First-principles data

| crystal | space group | functional | result |
|---|---|---|---|
| MgAgZn2 | Pmmn | r2SCAN meta-GGA | electronic DOS at the Fermi energy 0.23 per eV per atom |
| Ba3Rh | C2/m | r2SCAN+rVV10 | density ρ 4.49 g/cm3 |
| NiV2S5 | Cmcm | r2SCAN+rVV10 | magnitude of the V quadrupole coupling constant 3.38 MHz; max. NQR freq. (V) 0.722 MHz |
| BaMgBiSb | I4/mmm | r2SCAN+rVV10 | n(Sb 5s) per atom summed over filled states 1.8; band center ε_5s − E_F of occupied Sb states -9.28 eV; n(Sb 5p) per atom summed over filled states 4.9; band center ε_5p − E_F of occupied Sb states -2.35 eV |
| Ba3Eu2MoO9 | C2/m | r2SCAN meta-GGA | atomic volume 16.0 Å³/atom |
| MnPd12Cu6 | R-3 | r2SCAN meta-GGA | n(Mn 3d) per atom summed over filled states 5.4; band center ε_3d − E_F of occupied Mn states -2.95 eV; n(Pd 4d) per atom summed over filled states 9.4; band center ε_4d − E_F of occupied Pd states -2.61 eV; n(Cu 3d) per atom summed over filled states 9.8; band center ε_3d − E_F of occupied Cu states -2.09 eV |
| PdRh2Te2 | Ibam | r2SCAN meta-GGA | minimum rhodium–tellurium bond distance d_min 2.53 angstrom; Pd–Pd nearest-neighbor distance 2.63 angstrom |
| NaGdIn2Br6 | C2 | r2SCAN+rVV10 | valence-band effective DOS at 300 K 2.3e+20 cm^-3; splitting between the top valence band and the next same-spin band 0.42 eV; energy offset to the valence-band maximum of the other spin channel 0.02 eV |
| NaCeSeS | R3m | r2SCAN+rVV10 | Bader volume averaged over Na sites 9.7 Å3; Bader volume averaged over Ce sites 20.7 Å3; Bader volume averaged over Se sites 38.4 Å3; Bader volume averaged over S sites 34.8 Å3 |
| Ca5Ge2Si | I4/mcm | r2SCAN meta-GGA | average partial charge on calcium by Bader partitioning 1.32 e; average partial charge on germanium by Bader partitioning -1.96 e; average partial charge on silicon by Bader partitioning -2.67 e |
| CdRhNpO6 | P-31c | HSE06 hybrid DFT | theoretical energy band gap 1.29 eV |
| Zr6PdPt | I4/mmm | r2SCAN meta-GGA | colour parameter L* 83; CIELAB a* 0.00; CIE b* 7; C*_ab 7 |